DFT results

hexagonal Cd₃BeS₄ [No. 186] | r²SCAN+rVV10 | energy of formation -0.87 eV per atom
K2TiF6 [Fm-3m] | HSE06 | energy of formation -3.39 eV per atom
rhombohedral Rb₂Mn₂O₃(SeO₃)₂ [No. 160] | r²SCAN+U | computed band gap 2.16 eV
rhombohedral TiVO₃ [No. 161] | r²SCAN+rVV10 | largest atomic moment 1.74 μB | magnetisation 0.00 T | lead of parallel spins over the best other order -125 meV per magnetic atom
cubic Ba₂AlUO₆ [No. 225] | r²SCAN+U | largest atomic moment 0.89 μB | magnetisation 0.00 T | lead of parallel spins over the best other order -1 meV per magnetic atom
rhombohedral Sr₂CrRuO₆ [No. 148] | r²SCAN+rVV10 | largest atomic moment 2.13 μB | magnetisation 0.00 T | lead of parallel spins over the best other order -299 meV per magnetic atom
cubic Ba₂NiReO₆ [No. 225] | r2SCAN | energy of formation -2.31 eV per atom
elpasolite K₂LiScF₆ [No. 225] | r²SCAN+rVV10 | energy of formation -3.65 eV per atom
trigonal Bi₂CoO₆ [No. 162] | r²SCAN+U | largest atomic moment 2.66 μB | magnetisation 0.00 T | lead of parallel spins over the best other order -10.3 meV per magnetic atom
monoclinic Cu₁₁O₆ [No. 12] | r2SCAN | volume 12.9 Å³ per atom
tetragonal Tb₂AuCd [No. 123] | r2SCAN | volume 24.5 Å³ per atom
rhombohedral CaHgPdF₆ [No. 148] | r2SCAN | net moment 0.00 μB per atom